Simulation summary

At the harmonic transition-state theory on optB88-vdW//rev-vdW-DF2 level, the reaction Ru(CH3NC(CH3)NCH2)(Me-amd)(CO)2* → Ru(Me-amd)(CO)2* + CH3NC(CH3)NCH2* on Ru(10-11) (Me-amd: N,N'-dimethylacetamidinate) (remark: the same calculation in rev-vdW-DF2 missed its lab check on barriers) shows a log10 of the forward rate constant in s⁻¹ at 200 °C of 13.0, a log10 of the forward rate constant in s⁻¹ at 300 °C of 13.1, a log10 of the forward rate constant in s⁻¹ at 400 °C of 13.1 and a log10 of the reverse rate constant in s⁻¹ at 300 °C, per site at unit coverages of 2.0.

At the harmonic transition-state theory on rev-vdW-DF2 level, the reaction Mo(CH2CHCH2)Cp(CO)2* + H* → Mo(CH2CHCH2)(CO)2* + CpH* on Mo(110) (remark: this method missed its lab check on barriers; only an estimate, as no saddle converged) shows a log10 of the site-normalized forward rate constant in s⁻¹ at unit coverages, 200 °C of -16.8, a log10 of the site-normalized forward rate constant in s⁻¹ at unit coverages, 300 °C of -11.3, a log10 of the site-normalized forward rate constant in s⁻¹ at unit coverages, 400 °C of -7.5 and a log10 of the reverse rate constant in s⁻¹ at 300 °C, per site at unit coverages of -9.9.